Q: What does v2-sregTM give for the Rh_Pd× defect (site 2 of 3) in tetragonal Ca₄RhPd₃ (P4/mmm) (supercell of 32 atoms)?
A: The average DOS within approximately ±0.4 eV of the Fermi level is 0.398 states/eV per atom.

Q: What does PBEsol give for the As_Cu defect in delafossite LaCuO₂ (1 of 8 replaced)?
A: The calculated width of the largest electronic gap close to EF is 1.051 eV and the calculated E_gap (HOMO-LUMO) is 0.263 eV.

Q: What does rMS-RPBEl give for C substituting for N (site 3 of 3) in CaB2N3H13 (P21/c) (1 in 12)?
A: The cell spin magnetic moment is 0.999 Bohr magnetons and the highest spin magnetic moment among all atomic sites is 0.447 Bohr magnetons.

Task: estimate the r²SCAN result for rhombohedral Ga₂NAs(112̄0) (R3m) (t_film = 7.2 Å).
Answer: calculated direct band gap 0.838 eV

Q: What does r²SCANh give for the Pd_Ge defect in tetragonal GeSe₂ (I4̄2d) (1 of 16 replaced)?
A: The calculated E_gap (HOMO-LUMO) is 0.886 eV, the cell spin magnetic moment is 2 Bohr magnetons and the highest spin magnetic moment among all atomic sites is 0.485 Bohr magnetons.

Q: What does r²SCAN give for the (001) surface of YScInN3 (P4/nmm) (13.9 Å film)?
A: The γ_surf is 0.94 J/m^2.

Q: What does PBEsol give for the Pb_Li defect in tetragonal LiAg₃Br₄ (I4̄2m) (1 of 4 replaced) (remark: doubtful: it relaxed to a cell whose proportions differ from the given one's by over 8%)?
A: The energy of substitution is 3.27 eV.

Q: What does r²SCAN+SOC give for orthorhombic ScCuSnSe₂Te (Cmcm) (remark: doubtful: it includes the strain energy of another functional's geometry)?
A: The E_f is -0.85 eV/atom.

Task: estimate the HSE06 result for monoclinic Ba₄PI₅(100) (C2/m) (t_film = 10.1 Å).
Answer: calculated direct band gap 2.560 eV

Task: estimate the HSE06 result for Ti3SeO8 (P1).
Answer: lattice constant a 5.082 Å, lattice parameter b 5.329 Å and c 6.277 Å

Task: estimate the HSE06 result for monoclinic Ba₂AgIn₂(010) (C2/m) (t_film = 5.2 Å).
Answer: workfunction 2.41 eV

Task: estimate the HSE06 result for BaTi2AlO6 (Cm).
Answer: calculated width of the largest electronic gap close to EF 1.899 eV, calculated E_gap (HOMO-LUMO) 1.718 eV and highest spin magnetic moment among all atomic sites 0.750 Bohr magnetons

Task: estimate the r²SCAN result for the In_Mg defect in tetragonal MgLa₅Sc₂ (I4mm) (1 of 4 replaced) (remark: doubtful: the cells may differ in a second way, such as a distortion that only some of them made, so their differences needn't come from the stated change).
Answer: energy of substitution -0.79 eV

Task: estimate the HSE06 result for the (010) surface of Sr3Ir2Ga4 (C2/m) (6.7 Å film) (remark: doubtful: it includes the strain energy of another functional's geometry).
Answer: γ_surf 0.89 J/m^2

Q: What does HSE06+D3 give for a sheet of ZrSnS2Se2 (C2/m) (2 layers)?
A: The mean nearest-neighbour (NN) spacing is 2.601 Å, the vertical distance between the top and bottom atoms is 9.452 Å and the avg. interlayer spacing is 6.253 Å.

Task: estimate the HSE06 result for trigonal BaCa₂ScTi₂O₉ (P3̄m1).
Answer: mean atomic volume 12.4 A^3/atom